DFT results

the reaction Ru(cymene)(tmm)* → Ru(CH2C(CH)CH2)(cymene)* + H* on Ru(0001) precovered with 10.1 H per nm², 1.59 nm² cell, cymene: p-cymene, tmm: trimethylenemethane | RPBE//rev-vdW-DF2 (remark: the search may have missed a lower arrangement of the layer; any barrier to entering the layer is left out; the top lies below the separated reactants or products) | energy of the transition state relative to the gas-phase reactant: 1.06 eV